Computed values

## Hf1 Ni4 Zr1 (space group F-43m), neutral vacancy on the Hf sublattice (V_Hf), 24-atom supercell, elemental reference states
r²SCAN+rVV10 results
defect formation enthalpy ΔHf: 0.88 eV

## Al3 Hf2 W1 (space group R-3m)
r²SCAN results
bulk elastic modulus: 154 GPa

## TiIn2 (space group Cmmm)
v2-sregTM results
mean density of states in a window of roughly ±0.2 eV centred on EF: 0.503 states/eV per atom

## Co1 Ni3 Pt4 Si8 (space group Pm), neutral Co-on-Pt antisite (Co_Pt) (site 4 of 4), 32-atom simulation cell
HISS results
mean density of states in a window of roughly ±0.4 eV centred on EF: 0.180 states/eV per atom